Si (P21/m), at 8 GPa by HSE06 hybrid DFT -> theoretical band gap 0.71 eV [experiment: Si (phase not stated) at ambient pressure: band gap = 1.1 eV (indirect, bulk)]
Ge3SeTe2 (P3m1, trigonal) by DFT-LDA -> bulk modulus 48 GPa
VAu (P4/mmm, tetragonal), on the lattice of VPt by optB86b-vdW -> density of states within about 0.2 eV of the Fermi level 1.258 states/eV per atom, mean Fermi velocity 3.428 10⁵ m/s, Drude plasma energy (mean over directions) 6.000 eV, Drude plasma energy (in the basal plane) 6.379 eV, Drude plasma energy (along c) 5.161 eV, resistivity times mean free path, ρλ (mean over directions) 5.663 10⁻¹⁶ Ω m²
ZrNb2Mo3 (P4/mmm, tetragonal), on the lattice of TiNb2Mo3 by DFT (PBEsol) -> resistivity times mean free path, ρλ (along c) 6.685 10⁻¹⁶ Ω m²
Li4CaAs2 (R-3m) by DFT (PBEsol) -> static dielectric constant 17.3
AgGeP (R3m) by BEEF-vdW -> volume 23.3 Å³ per atom
Tl2ZrCl4I2 (C2/m, monoclinic) by DFT (PBEsol) -> hole mass (harmonic mean over directions) 0.640 m_e, shear modulus (Hill average) 4.85 GPa, Young's modulus (Hill average) 12.92 GPa, highest zone-centre vibration of the computed cell 307.0 cm⁻¹, Poisson's ratio (Hill average) 0.331, longitudinal speed of sound in a polycrystal 1.917 km/s
BaSrCu2Ga2 (P-3m1, trigonal), on the lattice of BaSrPd2Ga2 by HSE06 hybrid DFT -> theoretical band gap 0.00 eV
Cu2SiSe3 (Cc, monoclinic) by PET-OMat-S (machine-learned potential) -> lowest optical phonon at the zone centre (negative if imaginary) 47.28 cm⁻¹
NbZr5N6 (P4/mmm) by HSE06 hybrid DFT -> theoretical band gap 0.00 eV
AgHg2BS4 (Pmn21) by PET-MAD-S 1.6 (machine-learned potential) -> shear modulus (Hill average) 21.54 GPa, Young's modulus (Hill average) 58.26 GPa, Poisson's ratio (Hill average) 0.353, longitudinal speed of sound in a polycrystal 3.826 km/s, transverse speed of sound in a polycrystal 1.826 km/s, elastic Debye temperature 222.2 K
hexagonal cesium vanadium trichloride (P6_3/mmc, hexagonal) by PBE0 (remark: not the ground state; without LO-TO splitting) -> highest zone-center phonon frequency 321 cm⁻¹